Calculated properties

Calculations on Br bound to the Ta vacancy in TaN (space group P6̄m2, no. 187) (Br coordinated by 6 N and 7 Ta) with r2SCAN yield a q_Bader(Br) of -0.24 e and a bromine atomic volume V from Bader partitioning of 16.3 Å³.